formula; space group; system; functional; result; experiment
Sn4S6SeTe; R3m; -; PBE0; calculated lowest direct bandgap 1.766 eV; -
CrVMoN3; P3m1; on the lattice of CrVZrN3; r2SCAN; "density of states N(E) averaged over approximately E_F ± 0.2 eV 0.702 states/eV per atom; degree of spin polarisation around E_F 4.99 %; highest spin moment of any atom 2.403 Bohr magnetons"; -
CsKMgPb; Ama2, #40; -; PBEsol; density of states N(E) averaged over approximately E_F ± 0.2 eV 0.433 states/eV per atom; -
C13H10N4O5; C2, #5; -; HSE06+D3(BJ); calculated bandgap 2.9 eV; -
Pt2NiAgCo8; P2/m, #10; -; PBEsol; atomic volume 12 Å³ per atom; -
Ni2Cu3; Immm; -; AM05; "density of states N(E) averaged over approximately E_F ± 0.2 eV 0.998 states/eV per atom; highest spin moment of any atom 0.081 Bohr magnetons"; -
ZrCo2As2; P-3m1, #164; on the lattice of ZrCo2P2; HSE06; density of states N(E) averaged over approximately E_F ± 0.2 eV 0.408 states/eV per atom; -
titanium monosulfide (TiS); P63/mmc, #194; -; r2SCAN; "mass per unit volume 4.475 g cm⁻³; average nearest-neighbor distance 2.476 Å; length of lattice vector a 3.268 Å; c 6.415 Å; mean bond length between the S site and its 6 nearest neighbours 2.476 Å"; density = 4.46 g/cm³, a = 3.299, c = 6.38 Å (NiAs type)